First-principles data

r2SCAN+rVV10 predicts that IrTeF7 (#65) has a cell volume per atom of 15 Å³ per atom.
r²SCAN predicts that YNb2O6 (Pnma) has a cell volume per atom of 12 Å³ per atom.